Calculated properties

At the SevenNet-0 (machine-learned potential) level, rhombohedral AuGaSn2O6 (space group R3, No. 146) shows an elastic constant C44 of 10.77 GPa and a Poisson's ratio (Hill average) of 0.401. According to RPBE, trigonal GeSn5 (space group P3m1, No. 156) (-1.5% [0001] uniaxial strain) has a volume of 35.8 Å³ per atom. At the r2SCAN meta-GGA level, CuCrS2 (space group R3m) (remark: without LO-TO splitting) shows a top optical phonon of 409 cm⁻¹. At the PET-OMat-S (machine-learned potential) level, MnNbAs2 (space group P-3m1) shows an elastic constant C44 of 133.1 GPa, a Poisson's ratio (Hill average) of 0.216, a longitudinal speed of sound in a polycrystal of 5.198 km/s, a transverse speed of sound in a polycrystal of 3.128 km/s and an elastic Debye temperature of 400.7 K. According to DFT (PBE), trigonal Sr3SiSe (space group P3m1, No. 156) has a density of 3.462 g/cm³, a mean distance to the nearest neighbour of 3.121 Å, a lattice constant a of 4.973 Å, a lattice constant c of 8.284 Å and a mean distance from the Si site to its 6 nearest neighbours of 3.164 Å. At the PET-OMat-S (machine-learned potential) level, rhombohedral Sm2YCdZn4 (space group R-3m, No. 166) (-3% [0001] uniaxial strain) shows an energy relative to the unstrained cell of 5.612 meV/atom and a uniaxial stress, positive in tension of -2.760 GPa. According to PBE+D3(BJ), hexagonal SbVSe4 (space group P63/mmc, No. 194) (-2.4% equibiaxial strain in (0001)) has a net moment of 0.15 μB per atom. At the WC level, rhombohedral Co3Mn2S2 (space group R-3m, No. 166) (-4.5% equibiaxial strain in (0001)) shows a density of states within about 0.2 eV of the Fermi level of 0.754 states/eV per atom, a spin polarisation near the Fermi level of 72.87 % and a largest spin moment on one atom of 3.483 μB. At the DFT (PBE) level, orthorhombic HfWO5 (space group Pmn21, No. 31) shows a mean electron mass of 0.76 electron masses. As measured, Sb2S3 (Pnma) has a smallest direct gap of 1.72 eV (single crystal, direct, optical absorption). At the LDA (VWN) level, rhombohedral Sb2S3 (space group R-3m, No. 166) (remark: doubtful: the gap is so narrow that the bands may be crossed or inverted) shows a calculated smallest direct gap of 0.122 eV. At the DFT (PBE) level, monoclinic TiPt2CoSi4 (space group Pm, No. 6) (+1.5% [010] uniaxial strain) shows a density of states within about 0.2 eV of the Fermi level of 0.371 states/eV per atom, an energy relative to the unstrained cell of 1.118 meV/atom and a uniaxial stress, positive in tension of 1.907 GPa. According to GLLB-SC, monoclinic ordered Ge1.5Si1.5N4 (space group C2, No. 5) (-2.4% [001] uniaxial strain) (remark: doubtful) has a hole mass (harmonic mean over directions) of 1.465 m_e. According to DFT (PBE), orthorhombic Hg2ZnTe3 (space group Imm2, No. 44) (-0.75% [100] uniaxial strain) has a lattice constant a of 4.551 Å, a lattice constant b of 13.76 Å, a lattice constant c of 6.540 Å, a density of 6.890 g/cm³, a mean distance to the nearest neighbour of 2.746 Å and a shortest distance from Te to its first shell of neighbours of 2.677 Å. At the DFT-LDA level, rhombohedral ordered Sn0.3Si0.7 (space group R3m, No. 160) (remark: doubtful: it includes the strain energy of another functional's geometry) shows an energy of formation of 0.15 eV per atom. At the DFT (PBE) level, orthorhombic NbSi2CGe2 (space group Imm2, No. 44) shows a density of states within about 0.2 eV of the Fermi level of 0.387 states/eV per atom. At the r²SCAN+D3(BJ) level, monoclinic Ta2I2F11 (space group C2, No. 5) (remark: doubtful) shows a volume of 17.5 Å³ per atom.